Computed values

NbVO4 (C2/m); Boltzmann equation in r2SCAN+U (remark: without scattering by spins); ratio of maximum to minimum directional lattice thermal conductivity at 300 K from the Boltzmann transport equation with r2SCAN+U: 1.57; smallest principal value of the lattice thermal conductivity tensor at 300 K from the Boltzmann transport equation with r²SCAN+U: 6.97 W/(m·K); average κ$_{lat}$ (r2SCAN+U, 300 K): 8.79 W/(m·K)
CaCoSi$_{2}$O$_{6}$ pyroxene; Boltzmann equation in r2SCAN+U (remark: without scattering by spins); ratio of maximum to minimum directional lattice thermal conductivity at 300 K from the Boltzmann transport equation with r2SCAN+U: 1.78; smallest principal value of the lattice thermal conductivity tensor at 300 K from the Boltzmann transport equation with r²SCAN+U: 5.32 W/(m·K); average κ$_{lat}$ (r2SCAN+U, 300 K): 7.00 W/(m·K)
ZnMnSn$_{2}$O$_{6}$ (zinc manganese tin oxide) (R3, #146); Boltzmann equation in r2SCAN+U (remark: without scattering by spins); ratio of maximum to minimum directional lattice thermal conductivity at 300 K from the Boltzmann transport equation with r2SCAN+U: 1.35; smallest principal value of the lattice thermal conductivity tensor at 300 K from the Boltzmann transport equation with r²SCAN+U: 4.98 W/(m·K); average κ$_{lat}$ (r2SCAN+U, 300 K): 6.13 W/(m·K)
Mg30FeNbO32 (P4/mmm); Boltzmann equation in r2SCAN+U (remark: without scattering by spins); ratio of maximum to minimum directional lattice thermal conductivity at 300 K from the Boltzmann transport equation with r2SCAN+U: 1.02; lattice thermal conductivity κ$_{l}$ along the lowest-conductivity direction, calculated with r²SCAN+U at 300 K: 18.5 W/(m·K); Tr(κ$_{ph}$)/3 at 300 K from the phonon Boltzmann equation at the r2SCAN+U level: 18.68 W/(m·K)
NiMnO$_{2}$F$_{2}$ (P2/c, #13); Boltzmann equation in r2SCAN+U (remark: without scattering by spins); ratio of maximum to minimum directional lattice thermal conductivity at 300 K from the Boltzmann transport equation with r2SCAN+U: 1.45; smallest principal value of the lattice thermal conductivity tensor at 300 K from the Boltzmann transport equation with r²SCAN+U: 13.32 W/(m·K); Tr(κ$_{ph}$)/3 at 300 K from the phonon Boltzmann equation at the r2SCAN+U level: 15.50 W/(m·K); κ$_{l}$,avg at T = 300 K and grain size d = 20 nm from r²SCAN+U: 6.07 W/(m·K)
MnSc$_{2}$O$_{4}$ (manganese scandium oxide) (Fd-3m, #227); Boltzmann equation in r2SCAN+U (remark: without scattering by spins); ratio of maximum to minimum directional lattice thermal conductivity at 300 K from the Boltzmann transport equation with r2SCAN+U: 1.00; smallest principal value of the lattice thermal conductivity tensor at 300 K from the Boltzmann transport equation with r²SCAN+U: 18.00 W/(m·K); average κ$_{lat}$ (r2SCAN+U, 300 K): 18.0 W/(m·K)
pyrophanite (MnTiO$_{3}$); Boltzmann equation in r2SCAN+U (remark: without scattering by spins); ratio of maximum to minimum directional lattice thermal conductivity at 300 K from the Boltzmann transport equation with r2SCAN+U: 1.17; smallest principal value of the lattice thermal conductivity tensor at 300 K from the Boltzmann transport equation with r²SCAN+U: 7.48 W/(m·K); Tr(κ$_{ph}$)/3 at 300 K from the phonon Boltzmann equation at the r2SCAN+U level: 8.34 W/(m·K)
Sr2CoTeO6 (P21/c); Boltzmann equation in r2SCAN+U (remark: without scattering by spins); ratio of maximum to minimum directional lattice thermal conductivity at 300 K from the Boltzmann transport equation with r2SCAN+U: 1.15; smallest principal value of the lattice thermal conductivity tensor at 300 K from the Boltzmann transport equation with r²SCAN+U: 2.45 W/(m·K); average κ$_{lat}$ (r2SCAN+U, 300 K): 2.60 W/(m·K)
Tm$_{2}$CuO$_{4}$ (thulium copper oxide) (P2$_{1}$/c, #14); Boltzmann equation in r2SCAN+U (remark: without scattering by spins); ratio of maximum to minimum directional lattice thermal conductivity at 300 K from the Boltzmann transport equation with r2SCAN+U: 1.37; smallest principal value of the lattice thermal conductivity tensor at 300 K from the Boltzmann transport equation with r²SCAN+U: 7.87 W/(m·K); average κ$_{lat}$ (r2SCAN+U, 300 K): 9.61 W/(m·K)
α-CoV2O6 (C2/m); Boltzmann equation in r2SCAN+U (remark: without scattering by spins); ratio of maximum to minimum directional lattice thermal conductivity at 300 K from the Boltzmann transport equation with r2SCAN+U: 2.55; smallest principal value of the lattice thermal conductivity tensor at 300 K from the Boltzmann transport equation with r²SCAN+U: 2.65 W/(m·K); average κ$_{lat}$ (r2SCAN+U, 300 K): 4.68 W/(m·K)
Sr2VCl6 (P21/c); Boltzmann equation in r2SCAN+U (remark: without scattering by spins); ratio of maximum to minimum directional lattice thermal conductivity at 300 K from the Boltzmann transport equation with r2SCAN+U: 1.42; smallest principal value of the lattice thermal conductivity tensor at 300 K from the Boltzmann transport equation with r²SCAN+U: 0.81 W/(m·K); average κ$_{lat}$ (r2SCAN+U, 300 K): 0.95 W/(m·K)
NiGeO$_{3}$ (R3c, #161); Boltzmann equation in r2SCAN+U (remark: without scattering by spins); ratio of maximum to minimum directional lattice thermal conductivity at 300 K from the Boltzmann transport equation with r2SCAN+U: 1.17; smallest principal value of the lattice thermal conductivity tensor at 300 K from the Boltzmann transport equation with r²SCAN+U: 16.81 W/(m·K); average κ$_{lat}$ (r2SCAN+U, 300 K): 17.78 W/(m·K)
ZrWO$_{4}$ (zirconium tungsten oxide) (I4$_{1}$/amd, #141); Boltzmann equation in r2SCAN+U (remark: without scattering by spins); ratio of maximum to minimum directional lattice thermal conductivity at 300 K from the Boltzmann transport equation with r2SCAN+U: 1.02; smallest principal value of the lattice thermal conductivity tensor at 300 K from the Boltzmann transport equation with r²SCAN+U: 14.36 W/(m·K); Tr(κ$_{ph}$)/3 at 300 K from the phonon Boltzmann equation at the r2SCAN+U level: 14.46 W/(m·K); κ$_{l}$,avg at T = 300 K and grain size d = 20 nm from r²SCAN+U: 7.25 W/(m·K)
orthorhombic BiCrO$_{3}$; Boltzmann equation in r2SCAN+U (remark: without scattering by spins); ratio of maximum to minimum directional lattice thermal conductivity at 300 K from the Boltzmann transport equation with r2SCAN+U: 1.14; smallest principal value of the lattice thermal conductivity tensor at 300 K from the Boltzmann transport equation with r²SCAN+U: 1.65 W/(m·K); average κ$_{lat}$ (r2SCAN+U, 300 K): 1.75 W/(m·K)
MgTiV(PO$_{4}$)$_{3}$ (R3c, #161); Boltzmann equation in r2SCAN+U (remark: without scattering by spins); ratio of maximum to minimum directional lattice thermal conductivity at 300 K from the Boltzmann transport equation with r2SCAN+U: 1.16; smallest principal value of the lattice thermal conductivity tensor at 300 K from the Boltzmann transport equation with r²SCAN+U: 3.10 W/(m·K); average κ$_{lat}$ (r2SCAN+U, 300 K): 3.37 W/(m·K)
Cu5O2(AsO4)2 (P-1); Boltzmann equation in r2SCAN+U (remark: without scattering by spins); ratio of maximum to minimum directional lattice thermal conductivity at 300 K from the Boltzmann transport equation with r2SCAN+U: 2.70; smallest principal value of the lattice thermal conductivity tensor at 300 K from the Boltzmann transport equation with r²SCAN+U: 1.53 W/(m·K); average κ$_{lat}$ (r2SCAN+U, 300 K): 2.80 W/(m·K)
double perovskite NiMnSc$_{2}$O$_{6}$; Boltzmann equation in r2SCAN+U (remark: without scattering by spins); ratio of maximum to minimum directional lattice thermal conductivity at 300 K from the Boltzmann transport equation with r2SCAN+U: 1.23; smallest principal value of the lattice thermal conductivity tensor at 300 K from the Boltzmann transport equation with r²SCAN+U: 4.39 W/(m·K); Tr(κ$_{ph}$)/3 at 300 K from the phonon Boltzmann equation at the r2SCAN+U level: 4.93 W/(m·K)
Cr$_{2}$GeSeO$_{8}$ (Cmmm, #65); Boltzmann equation in r2SCAN+U (remark: without scattering by spins); ratio of maximum to minimum directional lattice thermal conductivity at 300 K from the Boltzmann transport equation with r2SCAN+U: 1.90; smallest principal value of the lattice thermal conductivity tensor at 300 K from the Boltzmann transport equation with r²SCAN+U: 22.60 W/(m·K); average κ$_{lat}$ (r2SCAN+U, 300 K): 33.5 W/(m·K)
MgFeVMo$_{3}$O$_{14}$ (P2$_{1}$, #4); Boltzmann equation in r2SCAN+U (remark: without scattering by spins); ratio of maximum to minimum directional lattice thermal conductivity at 300 K from the Boltzmann transport equation with r2SCAN+U: 1.48; smallest principal value of the lattice thermal conductivity tensor at 300 K from the Boltzmann transport equation with r²SCAN+U: 0.87 W/(m·K); Tr(κ$_{ph}$)/3 at 300 K from the phonon Boltzmann equation at the r2SCAN+U level: 1.13 W/(m·K); κ$_{l}$,avg at T = 300 K and grain size d = 50 nm from r²SCAN+U: 1.0 W/(m·K)
Ba$_{3}$Fe$_{2}$O$_{5}$ (barium iron oxide) (Immm, #71); Boltzmann equation in r2SCAN+U (remark: without scattering by spins); ratio of maximum to minimum directional lattice thermal conductivity at 300 K from the Boltzmann transport equation with r2SCAN+U: 1.37; smallest principal value of the lattice thermal conductivity tensor at 300 K from the Boltzmann transport equation with r²SCAN+U: 3.47 W/(m·K); average κ$_{lat}$ (r2SCAN+U, 300 K): 3.97 W/(m·K)
MoP$_{2}$O$_{7}$ (C2, #5); Boltzmann equation in r2SCAN+U (remark: without scattering by spins); ratio of maximum to minimum directional lattice thermal conductivity at 300 K from the Boltzmann transport equation with r2SCAN+U: 2.51; smallest principal value of the lattice thermal conductivity tensor at 300 K from the Boltzmann transport equation with r²SCAN+U: 4.43 W/(m·K); average κ$_{lat}$ (r2SCAN+U, 300 K): 7.90 W/(m·K)
FeVMoO$_{7}$ (iron vanadium molybdenum oxide) (P-1, #2); Boltzmann equation in r2SCAN+U (remark: without scattering by spins); ratio of maximum to minimum directional lattice thermal conductivity at 300 K from the Boltzmann transport equation with r2SCAN+U: 1.73; smallest principal value of the lattice thermal conductivity tensor at 300 K from the Boltzmann transport equation with r²SCAN+U: 1.12 W/(m·K); average κ$_{lat}$ (r2SCAN+U, 300 K): 1.50 W/(m·K)
MnVO4 (Imma); Boltzmann equation in r2SCAN+U (remark: without scattering by spins); ratio of maximum to minimum directional lattice thermal conductivity at 300 K from the Boltzmann transport equation with r2SCAN+U: 3.97; lattice thermal conductivity κ$_{l}$ along the lowest-conductivity direction, calculated with r²SCAN+U at 300 K: 4.55 W/(m·K); Tr(κ$_{ph}$)/3 at 300 K from the phonon Boltzmann equation at the r2SCAN+U level: 12.32 W/(m·K)
Cu$_{2}$NiTeO$_{6}$ (I2$_{1}$2$_{1}$2$_{1}$, #24); Boltzmann equation in r2SCAN+U (remark: without scattering by spins); ratio of maximum to minimum directional lattice thermal conductivity at 300 K from the Boltzmann transport equation with r2SCAN+U: 1.05; smallest principal value of the lattice thermal conductivity tensor at 300 K from the Boltzmann transport equation with r²SCAN+U: 1.32 W/(m·K); average κ$_{lat}$ (r2SCAN+U, 300 K): 1.30 W/(m·K)